r²SCAN predicts that Mo2CuRh [P4/mmm] has a calculated electronic band gap of 0.00 eV.
HISS+SOC predicts that VRu2Mg [Fm-3m] (at 10 GPa) has a calculated electronic band gap of 0.00 eV.
HSE gives MgCd2WO6 [R3] a calculated electronic band gap of 4.05 eV.
DD-r2SCANH gives Cd3HgS2Se2 [R3m] (strained +1.12% in shear between [0001] and [11-20]) a calculated electronic band gap of 1.20 eV.
HSE predicts that B7NAs6 [R3] has a calculated electronic band gap of 2.26 eV.
GGA-PBEsol predicts that La3N2S [C2/m] has a calculated electronic band gap of 0.00 eV.
HISS+SOC gives SrCu2Se2 [P-3m1] a calculated electronic band gap of 2.09 eV.
HSEsol gives Au2CuAl [P4/mmm] (lattice fixed to that of Pt2CuAl) a calculated electronic band gap of 0.00 eV.
HSEsol gives CaAg2Sn3 [P6/mmm] a calculated electronic band gap of 0.00 eV.
HSE predicts that Zr2TiCu [P42/mmc] has a calculated electronic band gap of 0.00 eV.
Experimentally, BaSnO3 (Pm-3m) has a band gap of 2.99 eV (cubic perovskite, single crystal, 297 K, indirect, optical transmission). QSGW gives cubic perovskite BaSnO3 a calculated electronic band gap of 3.79 eV.
HSE predicts that GaAl2Sb3 [P31m] has a calculated electronic band gap of 1.15 eV.
HISS predicts that MgHg3SeTe2S [Pm] has a calculated electronic band gap of 0.44 eV.
When LiInSe2 (orthorhombic, Pna21) is measured, the band gap is 2.86 eV (direct). MS2 predicts that LiInSe2 [I41/amd] has a calculated electronic band gap of 0.71 eV.
HSE predicts that AgGa3As2Te2 [P-4m2] has a calculated electronic band gap of 0.67 eV.
B3LYP predicts that Y3Lu3WO12 [R3] has a calculated electronic band gap of 4.72 eV.
GGA-PBEsol predicts that K2Cd2SSe2 [C2/m] has a calculated electronic band gap of 1.30 eV.
CAM-B3LYP gives In3Ga5P2As6 [R3m] (-0.8% isotropic strain within the (0001) plane) a calculated electronic band gap of 2.99 eV.
GGA-PBEsol predicts that Ba2TiSnO6 [Fm-3m] (at 1.5 GPa) has a calculated electronic band gap of 3.06 eV.
r2SCAN+D3(BJ)-ATM gives NbSeS [Pm] a calculated electronic band gap of 0.00 eV.
DD-RSH-CAM predicts that Sr4SnS5 [I4/mmm] has a calculated electronic band gap of 1.36 eV.
HSE predicts that TbOF [P4/nmm] (lattice fixed to that of ErOF) has a calculated electronic band gap of 0.00 eV.
r2SCAN+SOC gives Zr5MoSi4 [P4/m] a calculated electronic band gap of 0.00 eV.
HSE gives Pb3SeTe2 [Immm] (+1% isotropic strain within the (001) plane) a calculated electronic band gap of 0.93 eV.